- gaseous Si(iBu)F3, name: trifluoro(isobutyl)silane: ωB97M-V//ωB97X-D3(BJ) (remark: the ion is at best metastable) Si-centred 3p character of the orbital holding the additional electron in the structurally relaxed anion 43 %, Si-centred 3s character of the orbital holding the additional electron in the structurally relaxed anion 24 %, F-centred 2p character of the orbital holding the additional electron in the structurally relaxed anion 17 %, share of the attached electron's orbital in the relaxed anion not accounted for by the isolated atoms' occupied shells 9 %, root-mean-square radius of the excess electron's orbital at the optimized anion geometry 1.9 angstrom
- AlN in the rock-salt (B1) structure with O replacing 12.5% of the anions and 4.17% of the cation sites left vacant for charge compensation, stress-free, Al46N42O6 cell: r2SCAN (remark: the same calculation in r2SCAN+rVV10 missed its lab check) energy referenced to the wurtzite polymorph 300.4 meV per formula unit
- tantalum nitride (TaN) (Fm-3m, No. 225), in tension along [110], other stresses relaxed: r2SCAN (remark: in r2SCAN the structure is unstable, or nearly so, even before it's strained) elastic modulus E in the small-strain limit 163 GPa
- CaCu<sub>4</sub>In (F-43m, No. 216): RPBE + Boltzmann transport (remark: the same calculation in r2SCAN missed its lab check) phonon-limited electrical resistivity at 295 K 15.2 μΩ cm, phonon-limited electrical resistivity at 373 K 19.1 μΩ cm, phonon-limited electrical resistivity at 673 K 34.7 μΩ cm
- C-type dysprosium oxide, W<sub>Dy</sub>, on the 8a site with 6 O neighbours at a mean 2.28 Å: HSE06 spectral width of the emission at T = 300 K (e⁻ capture, initial q = +3) 0.73 eV
- gas-phase reaction CH3CHNH → CH2CHNH + H: a collision-limit estimate on r²SCAN-D4//PBE0-D3(BJ) with Lindemann falloff (remark: not checked against measurements) log10 of the upper limit to the rate constant in s⁻¹ at 300 °C in 100 Pa of N<sub>2</sub> -16.2
- the reaction Si(CH3)3(N(CH3)2)* → Si(CH3)2(N(CH3)2)* + CH3* on W(110): RPBE//rev-vdW-DF2 (remark: the reactant is unbound in this method, so this means little) activation energy from the adsorbed reactant 0.89 eV
- cubic Y2O3 (Ia-3), interstitial C, in the lowest form on its migration path: PBEsol (remark: a rival form or path lies close; not checked against measurements) lowest diagonal component of the elastic dipole tensor in its principal axes, for charge state +4 and a Fermi level at the valence band edge (positive if it swells the crystal) 12.7 eV, intermediate principal value of the elastic dipole tensor (positive = expansive) for charge state +4, Fermi level at the VBM 17.4 eV, largest principal elastic dipole component, q = +4, Fermi level referenced to and set at the VBM (positive sign for lattice dilation) 19.7 eV